Calculated properties

At the r²SCAN level, Ba3Zn4 in Cmcm, no. 63 shows a reflectance (450 nm) of 48 %, a reflectance (550 nm) of 58 %, a reflectance (633 nm) of 64 % and a reflectance (650 nm) of 64 %.
According to r²SCAN, SrCu4Ag8 in I4/mmm has a reflectance (450 nm) of 56 %, a reflectance (550 nm) of 73 %, a reflectance (633 nm) of 83 % and a reflectance (650 nm) of 84 %.
According to r²SCAN, ordered TiGe0.25Si0.75 in P21/m, no. 11 has a reflectance (450 nm) of 44 %, a reflectance (550 nm) of 48 %, a reflectance (633 nm) of 52 % and a reflectance (650 nm) of 52 %.
At the r²SCAN level, Y2MgAu4Al3 in P-4m2, no. 115 shows a reflectance (450 nm) of 42 %, a reflectance (550 nm) of 59 %, a reflectance (633 nm) of 64 % and a reflectance (650 nm) of 66 %.
According to r2SCAN+rVV10, BaYBr4 in C2/c, no. 15 has a reflectance (450 nm) of 9 %, a reflectance (550 nm) of 8 %, a reflectance (633 nm) of 12 % and a reflectance (650 nm) of 15 %.
At the r²SCAN level, Sc2Pd6B in R-3m, no. 166 shows a reflectance (450 nm) of 58 %, a reflectance (550 nm) of 59 %, a reflectance (633 nm) of 55 % and a reflectance (650 nm) of 54 %.
According to r²SCAN, rock-salt GaTe in Fm-3m has a reflectance (450 nm) of 55 %, a reflectance (550 nm) of 64 %, a reflectance (633 nm) of 51 % and a reflectance (650 nm) of 48 %.
According to r²SCAN, ordered PtGe0.5Si0.5 in P21/m, no. 11 has a reflectance (450 nm) of 51 %, a reflectance (550 nm) of 45 %, a reflectance (633 nm) of 44 % and a reflectance (650 nm) of 44 %.
At the r²SCAN level, Ti2TaPtN in P4/mmm, no. 123 shows a reflectance (450 nm) of 52 %, a reflectance (550 nm) of 52 %, a reflectance (633 nm) of 54 % and a reflectance (650 nm) of 53 %.
At the r²SCAN level, MgAg2Al in Fm-3m, no. 225 shows a reflectance (450 nm) of 70 %, a reflectance (550 nm) of 63 %, a reflectance (633 nm) of 57 % and a reflectance (650 nm) of 55 %.
At the r2SCAN+rVV10 level, Ba3In2SnBi6 in P-3m1 shows a reflectance (450 nm) of 58 %, a reflectance (550 nm) of 60 %, a reflectance (633 nm) of 62 % and a reflectance (650 nm) of 62 %.
According to r²SCAN, TiNi9Zn2 in P4/mmm, no. 123 has a reflectance (450 nm) of 60 %, a reflectance (550 nm) of 65 %, a reflectance (633 nm) of 71 % and a reflectance (650 nm) of 72 %.
According to r²SCAN, Y6GeP2Se3 in C2/m, no. 12 has a reflectance (450 nm) of 26 %, a reflectance (550 nm) of 27 %, a reflectance (633 nm) of 28 % and a reflectance (650 nm) of 28 %.
According to r²SCAN, Sc6CuAu5 in Cmmm has a reflectance (450 nm) of 28 %, a reflectance (550 nm) of 30 %, a reflectance (633 nm) of 50 % and a reflectance (650 nm) of 52 %.
According to r²SCAN, La3Ni6Ga2 in Im-3m, no. 229 has a reflectance (450 nm) of 53 %, a reflectance (550 nm) of 60 %, a reflectance (633 nm) of 67 % and a reflectance (650 nm) of 68 %.
According to r²SCAN, Sr2Zn7Si in P-4m2, no. 115 has a reflectance (450 nm) of 50 %, a reflectance (550 nm) of 66 %, a reflectance (633 nm) of 62 % and a reflectance (650 nm) of 61 %.
At the r²SCAN level, WRhIr in P21/m, no. 11 shows a reflectance (450 nm) of 62 %, a reflectance (550 nm) of 62 %, a reflectance (633 nm) of 59 % and a reflectance (650 nm) of 59 %.
According to r²SCAN, Zr2GaAl5 in Pbam has a reflectance (450 nm) of 49 %, a reflectance (550 nm) of 44 %, a reflectance (633 nm) of 46 % and a reflectance (650 nm) of 48 %.
At the r²SCAN level, Nb2Ni9Zn in P4/mmm, no. 123 shows a reflectance (450 nm) of 64 %, a reflectance (550 nm) of 64 %, a reflectance (633 nm) of 64 % and a reflectance (650 nm) of 63 %.
According to r²SCAN, Sc2GaAl2 in P4/mbm, no. 127 has a reflectance (450 nm) of 55 %, a reflectance (550 nm) of 54 %, a reflectance (633 nm) of 56 % and a reflectance (650 nm) of 57 %.
According to r²SCAN, Ca4AgAu5 in P4/mmm, no. 123 has a reflectance (450 nm) of 48 %, a reflectance (550 nm) of 58 %, a reflectance (633 nm) of 63 % and a reflectance (650 nm) of 63 %.
According to r²SCAN, Rh3PdGa4 in Pmmm, no. 47 has a reflectance (450 nm) of 43 %, a reflectance (550 nm) of 44 %, a reflectance (633 nm) of 47 % and a reflectance (650 nm) of 48 %.
According to r²SCAN, IrAuB in Fddd, no. 70 has a reflectance (450 nm) of 48 %, a reflectance (550 nm) of 49 %, a reflectance (633 nm) of 53 % and a reflectance (650 nm) of 52 %.
At the r²SCAN level, BaRh2Zn3 in P6/mmm shows a reflectance (450 nm) of 49 %, a reflectance (550 nm) of 45 %, a reflectance (633 nm) of 49 % and a reflectance (650 nm) of 49 %.